Simulation summary

With SevenNet-l3i5 (machine-learned potential), we obtain for a 2D sheet of indium oxychloride (InOCl) (remark: without LO-TO splitting) an ω_max(Γ) of 571 cm^-1.
With LDA, we obtain for hcp osmium a min. optical phonon freq. at Γ (imag. as negative) of 171.5 cm^-1.